Calculated properties

DFT (r2SCAN) predicts that MgRuO4 (P21/c) (at 300 K) has a third-order anharmonic force in classically sampled thermal configurations as a percent of the harmonic force of 17, a four-phonon share of heat-carrying phonon scattering in per cent of 8 and a percentage contribution of tunneling to thermal conductivity of 5. r2SCAN+rVV10 gives ordered Hg0.5Cd0.5S (Pmn21) (at 300 kelvin) a third-order anharmonic force in classically sampled thermal configurations as a percent of the harmonic force of 26, a four-phonon share of heat-carrying phonon scattering in per cent of 37 and a percentage contribution of tunneling to thermal conductivity of 13. r2SCAN+rVV10 gives Sc2VTe4 (Cm) (at 300 kelvin) a third-order anharmonic force in classically sampled thermal configurations as a percent of the harmonic force of 19, a four-phonon share of heat-carrying phonon scattering in per cent of 5 and a percentage contribution of tunneling to thermal conductivity of 2. r2SCAN+U predicts that CuCr3(PO4)4 (Pm) (at 600 kelvin) has a third-order anharmonic force in classically sampled thermal configurations as a percent of the harmonic force of 19, a four-phonon share of heat-carrying phonon scattering in per cent of 9 and a percentage contribution of tunneling to thermal conductivity of 9. DFT (r2SCAN) predicts that Sm(SeO3)Cl (Pnma) (at 300 kelvin) has a third-order anharmonic force in classically sampled thermal configurations as a percent of the harmonic force of 16, a four-phonon share of heat-carrying phonon scattering in per cent of 26 and a percentage contribution of tunneling to thermal conductivity of 16. DFT (r2SCAN) gives kesterite CZTSe (I-4) (at 300 kelvin) a third-order anharmonic force in classically sampled thermal configurations as a percent of the harmonic force of 22, a four-phonon share of heat-carrying phonon scattering in per cent of 17 and a percentage contribution of tunneling to thermal conductivity of 2. DFT (r2SCAN) predicts that RbPd2F5 (Imma) (at 300 kelvin) has a third-order anharmonic force in classically sampled thermal configurations as a percent of the harmonic force of 23, a four-phonon share of heat-carrying phonon scattering in per cent of 30 and a percentage contribution of tunneling to thermal conductivity of 30. r2SCAN+U gives CoAuO2 (P63/mmc) (at 600 kelvin) a third-order anharmonic force in classically sampled thermal configurations as a percent of the harmonic force of 19, a four-phonon share of heat-carrying phonon scattering in per cent of 12 and a percentage contribution of tunneling to thermal conductivity of 1. r2SCAN+U+rVV10 predicts that rhombohedral chromium tribromide (at 300 kelvin) has a third-order anharmonic force in classically sampled thermal configurations as a percent of the harmonic force of 17, a four-phonon share of heat-carrying phonon scattering in per cent of 8 and a percentage contribution of tunneling to thermal conductivity of 2. r2SCAN+U gives ZnNi9O10 (P-1) (at 300 kelvin) a third-order anharmonic force in classically sampled thermal configurations as a percent of the harmonic force of 17 and a four-phonon share of heat-carrying phonon scattering in per cent of 6. DFT (r2SCAN) predicts that CaCN2 (R-3m) (at 300 K) has a third-order anharmonic force in classically sampled thermal configurations as a percent of the harmonic force of 16, a four-phonon share of heat-carrying phonon scattering in per cent of 39 and a percentage contribution of tunneling to thermal conductivity of 1. r2SCAN+rVV10 gives K5AuO2Te (P4/mmm) (at 300 K) a third-order anharmonic force in classically sampled thermal configurations as a percent of the harmonic force of 26, a four-phonon share of heat-carrying phonon scattering in per cent of 16 and a percentage contribution of tunneling to thermal conductivity of 7.